compound  space group  method  result  lab value
CSi₂  P3̄m1  PBE  density of states N(E) averaged over approximately EF ± 0.2 eV 0.218 states/eV per atom  -
TaNbMo₂C₂  P3m1  PBE  average volume per atom 13 Å³ per atom  -
SiC  P3m1  PBE  lattice parameter a 3.101 Å; c-axis length 12.69 Å; calculated density 3.151 g cm⁻³; mean nearest-neighbor separation 1.899 Å  SiC (4H, P63mc): density = 3.16 g/cm³
BaFeCO2  P4/mmm  SevenNet-0 (machine-learned potential)  lowest zone-center optical phonon frequency (negative if imaginary) -253.3 cm⁻¹  -